Calculated properties

| Crystal | Symmetry | Case | Theory | Remark | Result | observed |
|---|---|---|---|---|---|---|
| Au3O4 | P21/c | point defect Pt(Au) (site 2 of 2), substituted fraction x = 1/12 | r²SCAN+SOC | doubtful: it includes the strain energy of another functional's geometry | ΔE_sub -0.97 eV | - |
| CsRb3Pd2H8 | P-4 | - | r2SCAN | - | cell volume per atom 21.9 Å³ per atom | - |
| Sn4Se4S | Cm | - | MS-B86bl | - | density of states N(E) averaged over approximately EF ± 0.4 eV 0.423 states/eV per atom | - |
| Pd9Cu2Bi | P4/mmm | - | rev-vdW-DF2 | - | density of states N(E) averaged over approximately EF ± 0.4 eV 0.849 states/eV per atom | - |
| Ir2Co3 | I4/mmm | - | GAM | doubtful: it includes the strain energy of another functional's geometry | formation energy from the elements 0.07 eV/atom | - |
| YScInN3 | Pmmn | (010) surface, 4.7 Å film | HISS | - | calculated Eg 2.80 eV | - |
| WMo3 | Pm-3n | neutral point defect Vac(W), supercell size: 32 atoms, chemical potential limit: W-rich | HSE06 | doubtful: it includes the strain energy of another functional's geometry | ΔEf 3.90 eV | - |
| Co2ZrSi2 | I4/mmm | point defect Mo(Co), substituted fraction x = 1/10 | LDA | doubtful: it includes the strain energy of another functional's geometry | ΔE_sub 2.19 eV | - |
| HgGeSe | P21/m | (010) surface, 7.9 Å thick film | HSE06 | - | electron affinity χ 3.79 eV | - |
| Ca4HfNb3N8 | R-3m | neutral Ca vacancy (site 1 of 2), 32-atom cell | mBEEF | - | density of states N(E) averaged over approximately EF ± 0.4 eV 0.248 states/eV per atom | - |
| LaAgCu | C2/m | - | HSE06 | - | density of states N(E) averaged over approximately EF ± 0.2 eV 0.548 states/eV per atom | - |
| Sn5Se4 | P21/c | - | PBEsol | - | cell volume per atom 27.6 Å³ per atom | - |
| CoCN2 | P63/mmc | - | r²SCAN+rVV10 | - | density of states N(E) averaged over approximately EF ± 0.4 eV 0.337 states/eV per atom | - |
| GaAlSeS | P-3m1 | 2D sheet, 1 monolayer | r2SCAN | doubtful: it includes the strain energy of another functional's geometry | formation energy from the elements -0.80 eV/atom | - |
| Ir2P3N | P21 | - | PBEsol | - | mixing enthalpy with respect to P21/c IrN2 and P21/c IrP2 166.4 meV atom⁻¹; harmonic mean of the directional hole effective masses 0.311 mₑ | - |
| Cu2O | P43212 | (101) surface, 7.0 Å film | PBEsol | doubtful: the cells may differ in a second way, such as a distortion that only some of them made, so their differences needn't come from the stated change | electron affinity χ 4.57 eV | Cu2O (cuprite, Pn-3m): electron affinity 3.1 eV (300 K, approximate) |